Simulation summary

At the DFT-PBE level, a (110) slab of B2 CoHf (Pm-3m) (film 13.4 angstroms in thickness) shows a mean nearest-neighbor separation of 2.650 angstrom, a film thickness measured between the outermost atomic centers of 11.22 angstrom and a separation of the closest pair of atoms of 2.521 angstrom.
At the DFT-PBEsol level, Bi$_3$Sn$_3$Th$_2$ (R-3m) shows a mean density of states in a window of roughly ±0.4 eV centred on E$_F$ of 0.582 states/eV per atom.